DFT results

We ran hybrid DFT (HSE06) on an orthorhombic WAlO4(111) slab (Cmmm) (terminated by 2 O over AlW, from the bulk band edges) and found that its conduction band minimum below the vacuum level is 3.66 eV.
We ran DFT (r2SCAN) on a tetragonal RuBa3O7(101) slab (P4/mbm) (terminated by BaO over O) and found that its out-of-plane displacement of outer oxygen atoms (positive away from the slab centre) is 0.33 angstrom and its out-of-plane displacement of outer barium atoms (positive away from the slab centre) is -0.12 angstrom.
When V on Zn's site in CdZn4Te4Se (Imm2) (site 4d at 0 0.4 0.03) is calculated with r²SCAN+rVV10 with HSE06 band edges, the unpaired-electron count n_unp at a net charge of +1 is 2 and the unpaired-electron count n_unp at a net charge of 0 is 3.
We ran hybrid DFT (HSE06) on the (110) surface of CaAgGe2O6 (C2/c) (ending in O over Ca, from the bulk band edges) and found that its ionization energy is 7.14 eV.
When a hydrogen interstitial defect (H_i) in triclinic SnCsSe3 (P-1) is calculated with r²SCAN+rVV10 with HSE06 band edges, the transition level ε(+1/0) measured from the VBM is 1.81 eV and the donor ionization energy (+1/0) is 0.08 eV.
We ran DFT (r2SCAN) on an orthorhombic AlCuTeSe(101) slab (I2_12_12_1) (terminated by Se over Al and, on the other side, terminated by Cu over Te) and found that its mean E_surf is 0.37 J m⁻² and its mean tensile surface stress τ (in-plane average) is 0.2 N/m.
When a tetragonal InZn2CuSe4(001) slab (I-42m) (terminated by half a plane of Zn over 2 Se, from the bulk band edges) is calculated with DFT (r2SCAN), the ionization energy is 4.96 eV.
We ran DFT (r2SCAN) on the (001) surface of Sr3Pt4Si2 (C2/m) (ending in Pt over SrSi) and found that its work function φ is 3.42 eV.
When a hydrogen interstitial defect (H_i) in cubic Na3SbO3 (I-43m) is calculated with hybrid DFT (HSE06), the transition level ε(+1/0) measured from the VBM is 2.35 eV, the donor ionization energy (+1/0) is 1.73 eV, the acceptor ionization energy (0/−1) is 2.45 eV and the transition level ε(0/−1) measured down from the CBM is 1.63 eV.
When a neutral Al vacancy in Sc3Cu2Al (P4/mmm) (Al-rich) is calculated with DFT (r2SCAN), the energy of formation is 1.95 eV.
When a random alloy of Zn2VPO7 (C2/m) is calculated with DFT (r2SCAN), the atomic volume is 11.8 Å³/atom.
When substitutional tungsten on the niobium site (WNb) in orthorhombic NbCu2KSe4 (Ama2) (in the growth that favours it most) is calculated with r²SCAN+rVV10 with HSE06 band edges, the midgap formation energy is 0.60 eV.
We ran r²SCAN+rVV10 on rhombohedral Cr3PdTe8 (R-3m) and found that its net magnetisation M of the isolated layer is 8.09 μB per formula unit, its layer thickness d (between outermost atomic centres) is 3.34 angstrom, its lattice strain on going from bulk to free-standing monolayer is -2.7 %, its bulk layer spacing d is 6.37 angstrom and its min. interlayer contact length is 3.91 angstrom.
We ran DFT (r2SCAN) on the (102) surface of ScMnAsO (P4/nmm) (ending in MnO over As) and found that its surface energy per unit area is 0.73 J m⁻².
When a neutral sulfur vacancy (VS) in monoclinic hexaindium heptasulfide (In6S7) (P2_1/m) (site 2e at 0.75 0.25 0.32, S-rich) is calculated with DFT (r2SCAN), the formation energy without structural relaxation is 2.97 eV and the change in net magnetic moment is 0.0 μB.
We ran r²SCAN with HSE06 band edges on substitutional germanium on the phosphorus site (GeP) in orthorhombic Al2Ca5P6 (Pbam) (site 4h at 0.01 0.41 0.5) and found that its zero-phonon line energy E_ZPL for capture of a hole by the defect with charge -1 is 0.67 eV, its reorganization energy for hole capture by the q = -1 defect is 0.23 eV, its average phonon energy for hole capture in charge state -1 is 36 meV, its lower bound to the Huang-Rhys S factor for hole capture at a centre in charge state -1 is 6.4, its classical nonradiative hole-trapping barrier (defect charge -1 before capture) is 0.22 eV and its emission maximum assuming radiative hole capture by a center of charge -1 is 0.44 eV.